According to HSE06 on r2SCAN geometries, GaAs (F-43m) with Ca on 6.25% of the Ga sites (1.4×10²¹ cm⁻³) (periodic array of neutral dopants, at the undoped r2SCAN lattice, no spin-orbit coupling) (remark: this method missed its lab check) has a theoretical band gap change of the undoped host at the same hole concentration in a jellium background of -0.024 eV, a blue shift of the absorption edge of the undoped host at the same hole concentration in jellium of 0.633 eV, a hole optical mass in the jellium-doped pure host at equal carrier density of 0.429 m_0 and an unscreened plasma energy of the pristine host with as many holes and a uniform compensating background charge of 2.10 eV.
According to r2SCAN, P-4m2 Si$_3$Ge doped with 1.5×10²¹ cm⁻³ Tl (12.5% of the Ge sites) (chemically ordered alloy, periodic neutral impurities, r2SCAN lattice of the undoped host, spin-orbit coupling neglected) (remark: the same calculation in HSE06 missed its lab check) has a theoretical band gap change of the undoped host at the same hole concentration in a jellium background of 0.032 eV, a hole optical mass in the jellium-doped pure host at equal carrier density of 0.376 m_0 and an unscreened plasma energy of the pristine host with as many holes and a uniform compensating background charge of 2.35 eV.